First-principles data

harmonic transition-state theory on RPBE//rev-vdW-DF2 gives the loss of one O atom from adsorbed CO2 to the Ir(111) surface, leaving CO* and O* (remark: the reactant is unbound in this method, so this means little) a log10 of the rate constant of the forward reaction in s⁻¹ at 200 °C of 0.6, a log10 of the rate constant of the forward reaction in s⁻¹ at 300 °C of 2.3 and a log10 of the rate constant of the forward reaction in s⁻¹ at 400 °C of 3.5. HSE06 hybrid DFT gives the Rh interstitial (Rh_i) in β-Si3N4 (most favourable atomic arrangement for each defect charge) (remark: the supercell may bias an open shell's anisotropy; not checked against measurements) a lowest eigenvalue of the elastic dipole tensor in charge state +1, with the Fermi level at the VBM (positive for lattice expansion) of 4.4 eV, a second-largest principal value of the elastic dipole tensor P_ij at q = +1 with the Fermi level at the valence band edge (positive sign for expansion) of 4.8 eV and a largest principal value of the elastic dipole tensor in charge state +1 with the Fermi level at the VBM (positive for lattice expansion) of 4.8 eV. r2SCAN meta-GGA gives an O atom (bonded to 2 In and 2 Zn; 2.76 Å from the defect) at an O vacancy holding one H (charge +1; as H on metal; the missing O was bonded to 2 In, 1 Ga and 1 Zn; nearest metals In at 2.1 Å, Zn at 2.2 Å, Ga at 2.2 Å, In at 2.8 Å and Ga at 3.3 Å) in amorphous InGaZnO4 (cooled at 3 K/ps) (remark: such values missed their lab check; a learned potential made the glass; includes a lasting rearrangement of the glass) a ¹⁷O C_Q of 3.74 MHz and a η (EFG) of 0.14. r2SCAN on r2SCAN+rVV10 geometries gives adsorbed atomic H on Ru(0001) with one fcc-bound H atom per top-layer Ru atom (surface coverage 0.99 nm⁻²) a work function with the adsorbate present of 4.95 eV. DFT (PBEsol) gives Al2Cu (I4/mcm, tetragonal) (remark: not checked against measurements) an E_f(Schottky) per formula unit, defects at infinite separation of 3.53 eV, a formation energy of a well-separated antisite pair of 1.37 eV, a Cu Frenkel defect formation energy per pair, non-interacting limit of 2.05 eV and an Al Frenkel defect formation energy per pair, non-interacting limit of 3.55 eV. HSE06 on r2SCAN geometries predicts that Ti on Si's site at the 90° Shockley partial in Si (Fd-3m) (Burgers vector 1/6⟨112⟩, line along ⟨110⟩, glide plane (111), core structure: glide set, with the double-period reconstruction, one defect per 15.4 Å of line) (remark: not checked against measurements) has a ground-state charge of the core-segregated defect with E_F at the middle of the band gap of 0.00 e, a thermodynamically stable defect charge state in bulk, midgap Fermi level of 0.00 e, an ε(0/-1) − E_VBM,bulk at the core of 0.74 eV and a 0/-1 charge-state transition energy in the bulk crystal, away from the dislocation, referenced to the bulk valence band edge of 0.96 eV. RPBE//rev-vdW-DF2 gives rock-salt TiC (Fm-3m) (remark: not checked against measurements) a formation free energy at 200 °C including harmonic vibrational contributions of -0.797 eV atom⁻¹, a formation free energy at 300 °C including harmonic vibrational contributions of -0.792 eV atom⁻¹ and a formation free energy at 400 °C including harmonic vibrational contributions of -0.787 eV atom⁻¹. ωB97M-V//r2SCAN+rVV10 predicts that HNMe2 adsorbed on fluorinated anatase TiO2(101), with 5.2 terminal F and 5.2 bridging F per nm² (associative (non-dissociative) adsorption at 0.86 nm⁻²) (remark: not checked against measurements) has an E_ad (negative values indicate attraction to the surface) of -0.82 eV. r2SCAN with HSE06 band edges gives Pd on Al's site in wurtzite AlN (P63mc) a maximum stable charge state of 2 e and a lowest thermodynamically stable charge state of -3 e. r2SCAN-D4//ωB97X-D3(BJ) predicts that the reaction LaOCl(g) + e⁻ → LaCl⁺(g) + O⁻(g) + e⁻ (remark: not checked against measurements) has a reaction threshold energy from thermochemistry at 0 K of 11.86 eV. transition-state theory on r2SCAN+rVV10 predicts that the reaction [C4H9S]* + Hf(NMe2)4 → NMe2* + [C4H9S]Hf(NMe2)3 (Hf(NMe2)4 = tetrakis(dimethylamido)hafnium) at a full inhibitor layer of butanethiol (bound by BuSH → C4H9S* + ½ H2; 5.6 per nm²), less one molecule per cell, on pristine Cu(110) (at a gas pressure of 10 Pa, in a 1.08 nm² simulation cell) (remark: not checked against measurements; a higher saddle may lie on the way; a surface atom is drawn up, over an unknown barrier; an inhibitor lifts off the surface, over an unknown barrier; from a constrained structure, not a true saddle; the true top may be higher; with estimated vibrations) has a log₁₀ of the net reaction rate per surface site (s⁻¹) at 150 °C, side reactions ignored of -27.1, a log₁₀ of the net reaction rate per surface site (s⁻¹) at 250 °C, side reactions ignored of -23.0 and a log₁₀ of the net reaction rate per surface site (s⁻¹) at 350 °C, side reactions ignored of -20.1. rev-vdW-DF2 gives SiF3/Mo(110) a Bader net charge Q_ads of -0.60 e, a Δφ on adsorption at 1.12 nm² per adsorbate of 0.40 eV and an ω_max of the adsorbate (harmonic) of 858 1/cm. LAK on r2SCAN geometries gives an In atom (neighbours O at 2.11, 2.17, 2.23 and 2.30 Å; H at 1.74 Å; nearest metal Zn at 3.05 Å; 1.74 Å from the defect) at an O vacancy holding two H (charge 0; as two H on metals; the missing O was bonded to 3 In; nearest metals In at 2.0 Å, In at 2.3 Å, In at 2.8 Å, Zn at 3.5 Å and Zn at 3.6 Å) in amorphous In-Zn oxide (In:Zn = 1:5) (remark: such values missed their lab check, which had only other elements; a learned potential made the glass) a C_Q(¹¹⁵In) of -326 MHz and a η (EFG) of 0.73. r2SCAN+rVV10 gives a surface Si atom (bonded to 4 O, and to O of the adsorbate; 1.5 Å below the adsorbate-free surface's top heavy atom) beside intact adsorbed BuOH on dehydrated amorphous SiO2 with strained, exposed Si sites and 1.4 free OH/nm² (surface coverage 0.69 nm⁻²) (remark: one small patch, and a learned potential made the glass; the surface is metastable, as it has a lower form) a shortest Si-O bond distance of 1.68 Å, a maximum Si–O bond length of 1.76 Å and a Si–O bond length to the adsorbate of 1.82 Å. DFT (PBEsol) predicts that polar orthorhombic (Pca21) HfO2 with Be on 6.25% of the cation sites and compensating vacancies on 3.12% of the O sites (stress-free, one quasi-random Hf30Be2O62 cell, uniform polarization reversal through the tetragonal structure) (remark: not checked against measurements; the tetragonal structure is distorted) has a polarization reversal barrier of 51.2 meV per formula unit, an E_reversed − E_initial (dopants fixed in place) of 29.6 meV per formula unit and a ferroelectric polarization P_s along c, half of the total reversal 2P_s of 44.6 μC cm⁻². transition-state theory on PBE0-D3(BJ) predicts that the gas-phase reaction Si2Cl6 + H2O → SiCl3(OH) + SiHCl3 (remark: not checked against measurements; the barrier from the reactants' complex may be much higher) has a log10 of the pseudo-first-order rate constant in s⁻¹ at 100 Pa of co-reactant and 200 °C of -12.8, a log10 of the pseudo-first-order rate constant in s⁻¹ at 100 Pa of co-reactant and 300 °C of -10.1 and a log10 of the pseudo-first-order rate constant in s⁻¹ at 100 Pa of co-reactant and 400 °C of -8.1. HSE06 on r2SCAN+rVV10 geometries predicts that polar Pca2₁ HfO2 containing Mg on 3.12% of cation sites together with compensating O-site vacancies on 1.56% of O sites (Hf31MgO63 SQS (one configuration), (001) film strained biaxially by +1%, collective polarization reversal, anions crossing the cation planes, Pbcm-mediated) has a calculated E_gap (at the transition state) of 4.99 eV. ωB97M(2)//PBE0-D3(BJ) predicts that the gas-phase reaction [B(SiH3)3]2 → 2 B(SiH3)3 (remark: not checked against measurements) has a ΔH_diss(298 K) of 223.4 kJ/mol. DFT (PBEsol) gives a supported Ir2 cluster on the bare (10-10) facet of ZnO in the wurtzite (B4) structure (unreacted with the surface) (remark: the same calculation in r2SCAN+rVV10 missed its lab check; rests on an intact structure that is metastable against reacting with the surface) an energy of the heaped or upright form less the flat-lying form of 0.85 eV. ωB97X-D3(BJ) gives the transition state of the gas-phase reaction Si(CH3)2(N(CH3)2)2 + SiH(OSiH3)3 → Si(CH3)2(N(CH3)2)(Si(OSiH3)3) + HN(CH3)2 (singlet path; second reactant: a molecular model of a hydride; surface modeled: silica) a r_Si–N (breaking bond) of 1.93 Å, a breaking-bond Si-N MBO of 0.67, a r_H–Si (breaking bond) of 2.44 Å, a breaking-bond H-Si MBO of 0.14, a forming Si-Si bond distance of 3.04 Å and a Mayer bond order (MBO) of the Si–Si bond being formed of 0.36. PBEsol (partly with r2SCAN force constants) + T-matrix and Boltzmann transport gives substitutional N on the As site (N_As) in zincblende GaAs (N_defect = 1E+20 cm-3, zero defect charge) (remark: the same calculation in r2SCAN missed its lab check) a ⟨τ_ph-def⁻¹⟩ at 0.5 THz (IFC perturbation only) of 0.0020 ns⁻¹, a ⟨τ_ph-def⁻¹⟩ at 1 THz (IFC perturbation only) of 0.11 ns⁻¹, a ⟨τ_ph-def⁻¹⟩ at 1.5 THz (IFC perturbation only) of 2.0 ns⁻¹, a ⟨τ_ph-def⁻¹⟩ at 2 THz (IFC perturbation only) of 18 ns⁻¹, a ⟨τ_ph-def⁻¹⟩ at 3 THz (IFC perturbation only) of 69 ns⁻¹ and a ⟨τ_ph-def⁻¹⟩ at 4 THz (IFC perturbation only) of 4.1 ns⁻¹. harmonic transition-state theory on optB88-vdW//rev-vdW-DF2 gives the reaction CH3CH(CH3)OH* → CH3CH(CH2)OH* + H* on Rh(111) precovered with 3.0 PF3 per nm² (1.01 nm² cell) (remark: the same calculation in rev-vdW-DF2 missed its lab check on clean surfaces' barriers; any barrier to entering the layer is left out; may be too fast, as any rise to the separated fragments isn't counted) a log10 of the probability of reaction per impinging gas molecule at 300 °C, provided the layer does not block it of -2.1. r2SCAN ΔSCF gives the O atom (of those within 4 Å) whose 1s level changes most at an O vacancy (charge +2) in amorphous In-Ga-Zn oxide (In:Ga:Zn = 3:1:1) (remark: not checked against measurements; a learned potential made the glass; some sites aren't minima in HSE06; some sites include a lasting rearrangement of the glass) a site-to-site variation (1σ) in the O 1s core-level shift across 16 sites of 0.39 eV. HSE06-D3//r2SCAN+rVV10 gives NMe2Pr adsorbed on hydroxylated α-Al2O3(0001), with 15.3 bridging OH per nm² (coverage 0.73 per nm², intact) (remark: not checked against measurements) an E_ad (negative values indicate attraction to the surface) of -0.84 eV. r2SCAN + T-matrix and Boltzmann transport gives substitutional Ga on the Al site (Ga_Al) in cubic AlAs (N_defect = 1E+20 cm-3, zero defect charge) (remark: this method missed its lab check) a mode-averaged phonon scattering rate at 0.5 THz due solely to defect-induced mass disorder of 0.0052 ns⁻¹, a mode-averaged phonon scattering rate at 1 THz due solely to defect-induced mass disorder of 0.10 ns⁻¹, a mode-averaged phonon scattering rate at 1.5 THz due solely to defect-induced mass disorder of 0.74 ns⁻¹, a mode-averaged phonon scattering rate at 2 THz due solely to defect-induced mass disorder of 4.7 ns⁻¹, a mode-averaged phonon scattering rate at 3 THz due solely to defect-induced mass disorder of 24 ns⁻¹ and a mode-averaged phonon scattering rate at 4 THz due solely to defect-induced mass disorder of 13 ns⁻¹. ωB97X-D3(BJ) gives the vapor-phase conversion of MoCl4 to Mo(CH3N(CH3)NH)Cl3 by protonolysis with (CH3)2NNH2 (byproduct HCl) a reaction entropy ΔS_r (298 K, 1 bar) of -21.8 J/(mol K) and a vibrational zero-point term in Δ_rH of -11.4 kJ/mol. r2SCAN+rVV10 gives polar orthorhombic Hf0.5Zr0.5O2 with both Si substitution (6.25% of cation sites) and uncompensated O-site vacancies (1.56% of O sites) (stress-free, one Hf15Zr15Si2O63 SQS, monodomain, 1 = long axis, 3 = polarization direction with fluorite as the nonpolar reference) a clamped-ion term e33^(0) of 0.53 C m⁻², a piezoelectric tensor component e33, internal-displacement contribution of -2.04 C m⁻² and a clamped-ion elastic modulus C33 of 456 GPa. rev-vdW-DF2 on r2SCAN+rVV10 geometries predicts that single Ru atom on freestanding pristine monolayer GaS (remark: not checked against measurements; the highest hop lies on one face, not in the crossing) has an activation energy for penetration of the sheet from its lowest-energy site of 3.43 eV. r2SCAN+rVV10 predicts that ZrO2 in the tetragonal P42/nmc phase with 3.12% scandium and 3.12% vanadium substitution on the cation sublattice (zero pressure, one Zr30ScVO64 SQS) has a mean Born effective charge on Sc atoms of 4.11 e, a mean Born effective charge on Zr atoms of 5.47 e, a mean Born effective charge on V atoms of 4.85 e and a mean Born effective charge on O atoms of -2.70 e. r2SCAN-D4//ωB97X-D3(BJ) predicts that the gas-phase dissociation Ge(vinyl)2 → Ge(vinyl) + C2H3 (remark: not checked against measurements) has a ΔE_diss(0 K) of 3.01 eV. r2SCAN on r2SCAN+rVV10 geometries predicts that one NH3 molecule in amorphous sp²-BN (lowest-energy solute site in one amorphous cell, centred 1.93 Å from the nearest atom of the solute-free host, minimum solute–host separation r(N–B) = 1.58 Å) (remark: not checked against measurements; the glass is a bond-switching model; bonds of the glass change; for the intact gas, which may also react with the glass) has a solution energy E_sol (gas-phase reference, negative = bound) of -0.89 eV. r2SCAN with a full core hole gives an O atom (neighbours Ga at 1.86 Å (which has 4 O), Ga at 1.94 Å (4 O), Zn at 2.17 Å (5 O), In at 2.20 Å (5 O)) in amorphous indium gallium zinc oxide with an atomic ratio of In:Ga:Zn = 1:3:2 (defect-free, melt-quenched sample 2, broadened by 1 eV, energy scale aligned to the experimental peak of ZnO) (remark: not checked against measurements; a learned potential made the glass) an O K-edge absorption cross section at the 1st of 3 peaks of 1.15 Mb, a σ_abs at O K-edge peak 2 of 3 of 1.03 Mb and an O K-edge XAS peak height (absolute cross section, 3rd of 3 peaks) of 1.09 Mb.